With r2SCAN+rVV10, we obtain for InSiSe3 (R-3, rhombohedral) a density ρ of 5.05 g/cm^3, an energy relative to competing phases of -53 meV per atom and a cohesive energy per atom of 3.73 eV/atom. With r2SCAN+rVV10, we obtain for BaSnW2O8 (P21) a density ρ of 6.55 g/cm^3, an energy relative to competing phases of 40 meV per atom and a cohesive energy per atom of 6.22 eV/atom. With r2SCANh, we obtain for PaNdO4 (I41/amd, tetragonal) a density ρ of 8.97 g/cm^3 and an energy relative to competing phases of 25 meV per atom. Calculations on WAlLiSiN4 (R3m, rhombohedral) with r²SCAN yield a density ρ of 6.31 g/cm^3, an energy relative to competing phases of 97 meV per atom and a cohesive energy per atom of 5.74 eV/atom. With r2SCAN+rVV10, we obtain for VSbO5 (C2/c, monoclinic) a density ρ of 4.50 g/cm^3 and a cohesive energy per atom of 5.16 eV/atom. Calculations on Cu3In7 (Im-3m) with r²SCAN yield a density ρ of 7.90 g/cm^3, an energy relative to competing phases of 66 meV per atom, a cohesive energy per atom of 2.85 eV/atom and a Fermi-level density of states of 0.37 per eV per atom. With r2SCAN+rVV10, we obtain for Ag7Cd3Ga9Te20 (R3) a density ρ of 6.18 g/cm^3 and a cohesive energy per atom of 2.96 eV/atom. Calculations on Cd2HgSeS2 (I-4m2, tetragonal) with r2SCAN+rVV10 yield a density ρ of 5.98 g/cm^3, an energy relative to competing phases of 44 meV per atom and a cohesive energy per atom of 2.61 eV/atom. Calculations on WFeBaKO5F (C2, monoclinic) with r2SCAN+U yield a density ρ of 6.31 g/cm^3 and an energy relative to competing phases of 27 meV per atom. With r2SCAN+rVV10, we obtain for NaLu6Sn2N9 (P-31m) a density ρ of 10.36 g/cm^3, an energy relative to competing phases of 70 meV per atom and a cohesive energy per atom of 5.79 eV/atom. With r²SCAN, we obtain for Al4LaNaSi4 (C2/m, monoclinic) a density ρ of 2.95 g/cm^3, an energy relative to competing phases of 10 meV per atom, a cohesive energy per atom of 4.08 eV/atom and a Fermi-level density of states of 0.07 per eV per atom. Calculations on Co8Fe4Mn3Ge (Pm-3m, cubic) with r²SCAN yield a density ρ of 8.39 g/cm^3, an energy relative to competing phases of 28 meV per atom, a cohesive energy per atom of 4.59 eV/atom and a Fermi-level density of states of 0.21 per eV per atom. Calculations on In3SeS3 (R-3m, rhombohedral) with r2SCAN+rVV10 yield a density ρ of 5.14 g/cm^3, an energy relative to competing phases of 47 meV per atom, a cohesive energy per atom of 3.53 eV/atom and a Fermi-level density of states of 0.03 per eV per atom. Calculations on NiZn2 (Cmcm) with r²SCAN yield a density ρ of 8.58 g/cm^3 and a Fermi-level density of states of 0.33 per eV per atom. Calculations on InSb (Pbam, orthorhombic) with r2SCAN+rVV10 yield a density ρ of 5.57 g/cm^3, an energy relative to competing phases of 45 meV per atom and a cohesive energy per atom of 2.88 eV/atom. When InSb (zincblende, F-43m) is measured, the density is 5.78 g/cm³ (298 K) and the cohesive energy is 538 kJ/mol (heat of atomization at 298 K, from thermochemical data). With r2SCAN+rVV10, we obtain for Sr5P3H (P63/mcm, hexagonal) a density ρ of 3.83 g/cm^3, an energy relative to competing phases of -36 meV per atom and a cohesive energy per atom of 3.74 eV/atom.